Calculated properties

DFT-HSE06 run on Rb4H2O2BrCl in #6 finished: calculated electronic band gap = 4.99 eV
PBE0 run on GaPSSe3 in #1, on the lattice of GaAsSSe3 finished: calculated electronic band gap = 3.53 eV
HISS+SOC run on Zr2Ge in I4/mcm finished: calculated electronic band gap = 0.00 eV
WC run on Ir2AlGa in Fm-3m finished: calculated electronic band gap = 0.00 eV
DFT-PBEsol run on YTa3Al8 in R3m, on the lattice of YZr3Al8 finished: calculated electronic band gap = 0.00 eV
GW (G0W0 from r2SCAN) run on Na2AgTiF7 in Cm finished: calculated electronic band gap = 5.83 eV
DFT-HSE06 run on TaB in #63, +3% shear strain between [100] and [010] finished: calculated electronic band gap = 0.00 eV [experiment: unstrained TaB (Cmcm): band gap 0 eV (a metal, no gap)]
DSH run on K3HCl2 in #164 finished: calculated electronic band gap = 6.93 eV
DD-PBE0+SOC run on HgP2 in #33, -0.75% uniaxial strain along [001] finished: calculated electronic band gap = 1.60 eV
HISS+SOC run on CdPb2Se3 in #164, on the lattice of MgPb2Se3 finished: calculated electronic band gap = 0.71 eV
SCAN+rVV10 run on K3SH in #221 finished: calculated electronic band gap = 3.75 eV
PBE0+SOC run on MnAl5 in #38 (remark: doubtful: the k-points may have missed a band edge, or a crossing of bands) finished: calculated electronic band gap = 0.66 eV
WC run on Nb3Sn in Pm-3n, on the lattice of Mo3Sn finished: calculated electronic band gap = 0.00 eV [experiment: unstrained Nb3Sn (A15, Pm-3n): band gap 0 eV (a metal, no gap)]
DFT-PBEsol run on TiVN in P3m1 finished: calculated electronic band gap = 0.00 eV
DFT-HSE06 run on ZnTe, +3% shear strain between [001] and [110] finished: calculated electronic band gap = 2.13 eV [experiment: unstrained ZnTe (sphalerite, F-43m): band gap 2.2 eV]
HISS run on Mg4NiRh in Cmmm finished: calculated electronic band gap = 0.00 eV